PBEsol ΔSCF on r2SCAN+rVV10 geometries predicts that a surface Hf atom (bonded to 6 O, and to Se of the adsorbate; 1.3 Å below the adsorbate-free surface's top heavy atom; one of 2 alike) beside reacted H2Se (split into HSe (on Hf) and H (on O)) on clean monoclinic HfO₂(1̄11) slab (adsorption density 0.76 nm⁻²) (remark: its lab check passed, but had no case like this; its calibration, in a metal, may not carry over; other products may be lower; less sure for a transition metal in a compound) has a core-level Hf 4f7/2 binding energy (from the vacuum level of the adsorbate-free surface, calibrated to one measured line) of 21.25 eV.

r2SCAN ΔSCF on r2SCAN+rVV10 geometries predicts that a Hf atom (in C7H17HfN2O2; bonded to 2 N and 2 O, and to 2 O of the surface) of the adsorbed product of the step O-Hf(NEtMe)3* + HCOOH → O-Hf(NEtMe)2(O2CH)* + HNEtMe (earlier: Hf(NEtMe)4 binds at O-H and loses NEtMe as HNEtMe) on OH-terminated α-cristobalite SiO₂(101) bearing 4.9 single Si–OH groups per square nanometer (adsorption density 0.61 nm⁻²) (remark: its lab check passed, but had no case like this; its calibration, in a metal, may not carry over; the product may have lower forms; less sure for a transition metal in a compound) has a core-level Hf 4f7/2 binding energy (from the vacuum level of the adsorbate-free surface, calibrated to one measured line) of 21.86 eV.

r2SCAN ΔSCF on r2SCAN+rVV10 geometries predicts that a Hf atom (in C4H12HfN2; bonded to 2 N, and to 4 O of the surface) of the adsorbed product of the step O-H* + O-Hf(NMe2)3* → (O)2Hf(NMe2)2* + HNMe2 (earlier: Hf(NMe2)4 binds at O-H and loses NMe2 as HNMe2) on hydroxyl-covered monoclinic ZrO₂(1̄11) with a bridging OH density of 4.5 × 10¹⁴ cm⁻² (adsorption density 0.75 nm⁻²) (remark: its lab check passed, but had no case like this; its calibration, in a metal, may not carry over; the product may have lower forms; less sure for a transition metal in a compound) has a core-level Hf 4f7/2 binding energy (from the vacuum level of the adsorbate-free surface, calibrated to one measured line) of 19.94 eV.

PBEsol ΔSCF on r2SCAN+rVV10 geometries predicts that a Hf atom (bonded to 4 N, and to Si and Ni of the surface) of intact adsorbed Hf(NMe2)4 on clean NiSi(010) (Pnma setting, b the shortest axis) (adsorption density 0.44 nm⁻²) (remark: its lab check passed, but had no case like this; the thin slab distorts; the surface is metastable, as it has a lower form; partly dissociated, with a bond stretched by over 18%; its calibration, in a metal, may not carry over; less sure for a transition metal in a compound) has a core-level Hf 4f7/2 binding energy (from the Fermi level, calibrated to one measured line) of 15.60 eV.

PBEsol ΔSCF on r2SCAN+rVV10 geometries predicts that a Hf atom (in a molecule with no bond to the surface; bonded to 4 N) of intact adsorbed Hf(NEt2)4 on (0001)-oriented α-Al₂O₃ with its surface hydroxylated to 15.3 bridging OH per nm² (adsorption density 0.73 nm⁻²) (remark: its lab check passed, but had no case like this; its calibration, in a metal, may not carry over; less sure for a transition metal in a compound) has a core-level Hf 4f7/2 binding energy (from the vacuum level of the adsorbate-free surface, calibrated to one measured line) of 19.28 eV.